Computed values

Crystal & Space group & Case & Method & Remark & Result \\
\hline
CoPtSi & F-43m & - & HSE06 & doubtful: it includes the strain energy of another functional's geometry & formation energy -0.45 eV per atom \\
SrHOI & Pnma, orthorhombic & (110) face, slab thickness = 9.2 Å & vdW-DF-cx & - & electron affinity 1.81 eV \\
Zr2Ni2Ag & P4/mbm, tetragonal & (100) face, slab thickness = 10.5 Å & r2SCAN & - & calculated band gap 0.00 eV \\
GeSi3C3Sn & Amm2, orthorhombic & (010) face, slab thickness = 10.3 Å & HSE06 & doubtful: it includes the strain energy of another functional's geometry & surface energy 1.60 J/m² \\